Compound & Space group & Theory & Remark & Theoretical band gap E$_{g}$ [eV] & expt. \\
\hline
Pb2SnF6 & C2/m & DFT (PBE) & - & 3.79 & - \\
Cs2TiS6 & C2/c & HSE06 hybrid DFT & - & 2.19 & - \\
Rb2AgAuC4 & I4/mmm & DD-r2SCANH with spin-orbit coupling & - & 4.14 & - \\
caesium hexachlorotantalate & #216 & HSE06 hybrid DFT & - & 4.05 & - \\
Pd$_{2}$As$_{2}$Se$_{3}$ & #31 & r2SCAN meta-GGA & - & 0.81 & - \\
Al$_{3}$PdIr$_{2}$Hf$_{3}$ & #189 & r2SCAN meta-GGA & - & 0.00 & - \\
AgI & P63/mmc & HSE06 hybrid DFT & - & 1.42 & AgI (wurtzite, P63mc): band gap 2.8 eV (300 K) \\
K2MgCl2F2 & I4/mmm & DD-r2SCANH & - & 9.73 & - \\
Tl$_{4}$CsI$_{5}$ & #123 & DD-RSH-CAM with spin-orbit coupling & - & 2.27 & - \\
BiCaBr$_{2}$ & #164 & HSE06 hybrid DFT & - & 0.41 & - \\
Cd$_{2}$Mg$_{2}$SeS$_{3}$ & #115 & DD-r2SCANH with spin-orbit coupling & - & 3.29 & - \\
TlLuHgTe3 & Cmcm & HSE06 hybrid DFT & - & 1.47 & - \\
Ca$_{2}$NaP & #166 & HSE06 hybrid DFT & - & 0.00 & - \\
AlNdH$_{6}$ & #166 & HSE06 hybrid DFT & 4f levels left out & 3.01 & - \\
Mg4ReN5 & I-4 & HSE06 hybrid DFT & - & 3.11 & - \\
Sn$_{4}$AuCs$_{5}$ & #4 & HSE06 hybrid DFT & - & 0.99 & - \\